{"formula": "layered LiVO2", "xc": "SCAN", "E_form [eV per atom]": -2.60}